Simulation summary

At the HSE06 level, Ta substituting for Ti in Ti2VMo2 (space group R-3m) (1 in 14) shows a substitution energy of -0.01 eV.

According to LDA, Ta_Pt in 1T-platinum(IV) selenide (1 out of 18) (remark: doubtful: it includes the strain energy of another functional's geometry) has a substitution energy of -0.15 eV.

At the r2SCAN+SOC level, Bi substituting for Sn (next to 3 Ag and 6 Lu) in LuAgSn (space group P31m) (1 in 9) (remark: doubtful: it includes the strain energy of another functional's geometry) shows a substitution energy of 0.59 eV.

According to LDA, the (101) surface of MgZr2Au3 (space group P4/mmm) (11.9 Å film) (remark: doubtful: it includes the strain energy of another functional's geometry) has an E_surf of 2.00 J/m^2.

At the r2SCAN level, the (110) surface of VCo2Ga (space group Fm-3m) (8.0 Å film) (remark: doubtful) shows a magnetization M of 0.26 μB per atom.

According to mBJ, a substitutional Zn impurity at the B site in LiBaBO<sub>3</sub> (space group P2<sub>1</sub>/c) (25% Zn) has a M_tot per cell of 1 μ_B and a maximum atom-resolved spin moment of 0.546 μ_B.

At the HSE06 level, Ba2Pt4InSn (space group P-3m1, No. 164) shows a density of states within about 0.4 eV of the Fermi energy of 0.361 states/eV per atom.

At the r2SCAN level, the (001) Ca2RhN2 surface (space group I4/mmm, No. 139) (d_slab = 18.4 Å) shows an E_surf of 0.89 J/m^2.